Formula; System; Theory; Remark; Initial-state O 1s binding-energy shift (relative to its element's mean in the defect-free film) [eV]; Initial-state O 1s binding-energy shift (relative to the same atom without the defect) [eV]
low-density amorphous InGaZnO4 (4.75 g/cm³); "O atom (bonded to 1 In, 1 Ga and 1 Zn; 3.48 Å from the defect) at an O vacancy (charge 0; the missing O was bonded to 1 Ga and 2 Zn; nearest metals Ga at 1.5 Å, Zn at 1.7 Å, Zn at 2.8 Å, In at 3.1 Å and Ga at 3.6 Å)"; DFT-r2SCAN; "not checked against measurements; a learned potential made the glass; with the core hole its sign may differ"; -0.43; 0.05
amorphous In-Ga-Zn oxide (In:Ga:Zn = 3:1:1); "O atom (bonded to 2 In and 1 Zn; 2.57 Å from the defect) at interstitial H (charge -1; as H on metal; nearest metals In at 1.8 Å, Zn at 1.9 Å, Ga at 2.7 Å, In at 2.9 Å and In at 3.3 Å)"; DFT-r2SCAN; "not checked against measurements; a learned potential made the glass; usually not the lowest form at this charge; without the cell's charged background, about 0.2 eV higher per unit of positive charge; with the core hole its sign may differ"; -0.42; -0.12
amorphous indium gallium zinc oxide with an atomic ratio of In:Ga:Zn = 3:2:1; "O atom (bonded to 1 In, 1 Ga and 1 Zn; 3.67 Å from the defect) at interstitial H (charge +1; as a hydroxyl; nearest metals In at 2.4 Å, In at 2.6 Å, Ga at 2.6 Å, Ga at 2.6 Å and Zn at 2.7 Å)"; DFT-r2SCAN; "not checked against measurements; a learned potential made the glass; without the cell's charged background, about 0.2 eV higher per unit of positive charge; with the core hole its sign may differ"; 0.04; 0.69
amorphous indium gallium zinc oxide with an atomic ratio of In:Ga:Zn = 4:2:3; "O atom (bonded to 2 In and 2 Zn; 2.48 Å from the defect) at an O vacancy holding one H (charge +1; as H on metal; the missing O was bonded to 3 In and 1 Zn; nearest metals In at 2.1 Å, In at 2.3 Å, Zn at 2.4 Å, In at 2.7 Å and Zn at 3.1 Å)"; DFT-r2SCAN; "not checked against measurements; a learned potential made the glass; without the cell's charged background, about 0.2 eV higher per unit of positive charge; with the core hole its sign may differ"; -0.33; 0.18
amorphous indium gallium zinc oxide with an atomic ratio of In:Ga:Zn = 1:3:2; "O atom (bonded to 2 Ga and 2 Zn; 2.97 Å from the defect) at an O vacancy holding one H (charge +1; as H on metal; the missing O was bonded to 1 In, 1 Ga and 2 Zn; nearest metals Ga at 1.8 Å, Zn at 1.9 Å, In at 2.4 Å, Zn at 2.6 Å and Ga at 3.6 Å)"; DFT-r2SCAN; "not checked against measurements; a learned potential made the glass; without the cell's charged background, about 0.2 eV higher per unit of positive charge; with the core hole its sign may differ"; 0.65; -0.10
amorphous indium gallium zinc oxide with an atomic ratio of In:Ga:Zn = 1:1:2; "O atom (bonded to 2 Ga and 1 Zn; 2.87 Å from the defect) at an O vacancy holding one H (charge +1; as H on metal; the missing O was bonded to 2 Ga and 1 Zn; nearest metals Ga at 1.8 Å, Ga at 2.1 Å, Ga at 3.2 Å, Zn at 3.4 Å and Zn at 3.4 Å)"; DFT-r2SCAN; "not checked against measurements; a learned potential made the glass; includes a lasting rearrangement of the glass; without the cell's charged background, about 0.2 eV higher per unit of positive charge; with the core hole its sign may differ"; 0.00; 0.24
amorphous In-Ga-Zn oxide (In:Ga:Zn = 3:1:2); "O atom (bonded to 2 In, 1 Ga and 1 Zn; to 1 In, 1 Ga and 1 Zn without the defect; 3.13 Å from the defect) at an O vacancy (charge +2; the missing O was bonded to 4 In; nearest metals In at 2.0 Å, In at 2.3 Å, In at 2.4 Å, In at 2.4 Å and Ga at 3.3 Å)"; DFT-r2SCAN; "not checked against measurements; a learned potential made the glass; includes a lasting rearrangement of the glass; without the cell's charged background, about 0.2 eV higher per unit of positive charge; with the core hole its sign may differ"; 0.19; 0.34
amorphous In2O3; "O atom (bonded to 4 In; 3.68 Å from the defect) at an O vacancy (charge +2; the missing O was bonded to 4 In; nearest metals In at 2.0 Å, In at 2.4 Å, In at 2.5 Å, In at 2.7 Å and In at 3.2 Å)"; DFT-r2SCAN; "not checked against measurements; a learned potential made the glass; includes a lasting rearrangement of the glass; without the cell's charged background, about 0.2 eV higher per unit of positive charge; with the core hole its sign may differ"; -0.33; -0.18
a-InGaO (In:Ga = 1:2); "O atom (bonded to 2 In and 2 Ga; 3.89 Å from the defect) at interstitial H (charge -1; as H on metal; nearest metals In at 1.8 Å, Ga at 1.9 Å, Ga at 3.2 Å, In at 3.3 Å and Ga at 3.7 Å)"; DFT-r2SCAN; "not checked against measurements; a learned potential made the glass; usually not the lowest form at this charge; without the cell's charged background, about 0.2 eV higher per unit of positive charge; with the core hole its sign may differ"; -0.25; -0.11
a-GaZnO (Ga:Zn = 2:1); "O atom (bonded to 3 Ga; 2.55 Å from the defect) at an O vacancy holding two H (charge 0; as two H on metals; the missing O was bonded to 3 Ga; nearest metals Ga at 1.6 Å, Ga at 2.2 Å, Ga at 3.1 Å, Zn at 3.2 Å and Ga at 3.3 Å)"; DFT-r2SCAN; "not checked against measurements; a learned potential made the glass; with the core hole its sign may differ"; 0.28; -0.15
amorphous In-Ga-Zn oxide (In:Ga:Zn = 10:1:1); "O atom (bonded to 4 In; 3.25 Å from the defect) at an O vacancy holding one H (charge -1; as H on metal; the missing O was bonded to 4 In; nearest metals In at 1.7 Å, In at 1.9 Å, In at 2.2 Å, In at 3.1 Å and In at 3.7 Å)"; DFT-r2SCAN; "not checked against measurements; a learned potential made the glass; it may ionize in a larger cell; metals trap two of the electrons, and in HSE06 such forms are almost never as stable as charge +1; without the cell's charged background, about 0.2 eV higher per unit of positive charge; with the core hole its sign may differ"; -0.05; 0.00
amorphous indium gallium zinc oxide with an atomic ratio of In:Ga:Zn = 2:1:3; "O atom (bonded to 4 In; 3.75 Å from the defect) at an O vacancy (charge 0; the missing O was bonded to 2 In and 1 Zn; nearest metals Zn at 1.7 Å, In at 1.9 Å, In at 2.1 Å, In at 3.3 Å and Zn at 3.5 Å)"; DFT-r2SCAN; "not checked against measurements; a learned potential made the glass; it may ionize in a larger cell; with the core hole its sign may differ"; 0.23; 0.17